Calculated properties

r2SCAN+U gives monoclinic MnVP2O7 (space group No. 5) an average volume per atom of 11 Å^3/atom. r2SCAN gives Hf2Ga3Al (space group Cmmm) an average interband ε₂ between 800 and 2500 nm of 33. r2SCAN predicts that Y4SiS3 (space group I4/mmm) has a Fermi-level density of states of 0.31 per eV per atom. HSE06 gives full-Heusler YPd2Sb a theoretical electronic band gap E_g with SOC included of 0.00 eV. r2SCAN gives triclinic CsPuRuO6 (space group No. 2) an effective mass of conduction electrons along a direction inclined 15° to the reciprocal lattice vector a* of 0.85 mₑ, an electron effective mass m_e* (12° off the b-axis) of 1.8 mₑ and an effective mass of electrons at an angle of 10° to the normal of the ab plane of 4.6 mₑ. r2SCAN gives monoclinic ordered NaMg0.5Cd0.5F3 (space group No. 14) an E(VB) − E(VB−1) of 0.00 eV. HSE06 gives tetragonal YCuOSe (space group No. 129) a theoretical band-gap energy of 2.4 eV. When it is measured, the optical gap is 2.58 eV (tetragonal, powder, direct, diffuse reflection). r2SCAN+U gives Ni2Mn3Ti(PO4)6 (space group P1) an average partial charge on nickel by Bader partitioning of 1.46 e, an average partial charge on manganese by Bader partitioning of 2.04 e, an average partial charge on titanium by Bader partitioning of 2.49 e, an average partial charge on phosphorus by Bader partitioning of 3.90 e and an average partial charge on oxygen by Bader partitioning of -1.46 e. r2SCAN predicts that hexagonal CaY2Ag6 (space group No. 191) has a Ca 3d contribution to N(E_F) in states per eV per Ca atom of 0.40, an Y 4d contribution to N(E_F) in states per eV per Y atom of 1.28 and an Ag 4d contribution to N(E_F) in states per eV per Ag atom of 0.039. r2SCAN predicts that tetragonal Ba2SnTaO6 (space group No. 87) has an unscreened Drude ħω_p of 2.82 eV, a lowest volume plasmon energy E_p of 1.24 eV, an interband absorption onset energy of 3.78 eV, a width Δ(ħω) of the transparency band above the plasmon of 2.54 eV, a fraction of incident sunlight absorbed by an opaque specimen of 75 % and a daylight transmittance of a 10 nm film of 96 %. r2SCAN predicts that tetragonal Mg2NiIr3Si4 (space group No. 115) has a number of 3d electrons per nickel atom in filled states of 8.9, a normalized first moment of the occupied Ni 3d projected density of states about E_F of -2.63 eV, a number of 5d electrons per iridium atom in filled states of 8.3, a normalized first moment of the occupied Ir 5d projected density of states about E_F of -3.99 eV, a number of 3p electrons per silicon atom in filled states of 3.0 and a normalized first moment of the occupied Si 3p projected density of states about E_F of -4.85 eV. r2SCAN predicts that tetragonal Ti4Ru5Si (space group No. 123) (remark: metallic, and in good metals electrons carry most of the heat) has a bulk/shear modulus ratio of 1.95, a longitudinal wave speed c_L of 6.87 km/s, a transverse wave speed c_T of 3.79 km/s, a Debye sound velocity v_D of 4.23 km/s, a characteristic Debye temperature Θ of 522 K and a lower limit of lattice thermal conductivity of 1.4 W/mK. r2SCAN gives tetragonal ScRuIrSi2 (space group No. 119) a modulus of rigidity (G) of 92.9 GPa, a Young's modulus E of 239 GPa, a Poisson's ratio σ of 0.29, a D_calc of 8.38 g/cm^3, a bulk modulus under hydrostatic loading of 188 GPa and an A_U of 0.31. r2SCAN+rVV10 gives Ba2CrTaSe6 (space group C2/m) a conduction-band effective mass along b of 0.70 mₑ, an electron effective mass along a of 1.5 mₑ and a m_e* (⊥ ab) of 14 mₑ. r2SCAN gives tetragonal Ti4NiSi (space group No. 124) a mean Ti Bader volume of 13.3 Å³, a mean Ni Bader volume of 18.1 Å³ and a mean Si Bader volume of 20.3 Å³. r2SCAN gives Er2SiO5 (space group P21/c) an E(VB) − E(VB−1) of 0.00 eV. r2SCAN predicts that Ti2Rh3Ir3 (space group Pmmm) has a Fermi-level density of states of 0.70 per eV per atom. r2SCAN+rVV10 shifted to the HSE06 gap gives orthorhombic HPOF2 (space group No. 61) an index of refraction along a at a wavelength of 589 nm of 1.47, a refractive index along the b axis at 589 nm of 1.46 and an index of refraction for c-polarized light (589 nm) of 1.45. r2SCAN+U gives orthorhombic MgNiPtO4 (space group No. 74) a bulk elastic modulus of 168 GPa. r2SCAN gives monoclinic Ca2La3Pd4 (space group No. 14) a Ca 3d contribution to N(E_F) in states per eV per Ca atom of 0.28, a La 5d contribution to N(E_F) in states per eV per La atom of 1.03, a La 4f contribution to N(E_F) in states per eV per La atom of 0.085 and a Pd 4d contribution to N(E_F) in states per eV per Pd atom of 0.10. r2SCAN gives orthorhombic PdPtCuAl (space group No. 47) a Fermi-level density of states of 0.16 per eV per atom. r2SCAN+U predicts that monoclinic Sr3LaCr2Mo2O12 (space group No. 6) has a valence-band effective DOS at 300 K of 8.4e+19 cm^-3, an E(VB) − E(VB−1) in the spin channel of the valence-band maximum of 0.01 eV and an energy distance to the opposite-spin VBM of 0.80 eV. r2SCAN+U+rVV10 gives monoclinic MnTeCl6 (space group No. 12) an electron effective mass of 1.10 mₑ. r2SCAN predicts that tetragonal CaY3Ru2 (space group No. 123) has a principal EFG component V_zz at the Ca site of -1.30 ×10²¹ V/m², an EFG asymmetry parameter η at the Ca site of 0.00, a magnitude of C_Q(Ca) of 1.28 MHz, a highest zero-field quadrupole resonance frequency of the Ca nuclei of 0.274 MHz, a principal EFG component V_zz at the Ru site of 2.66 ×10²¹ V/m² and an EFG asymmetry parameter η at the Ru site of 0.00.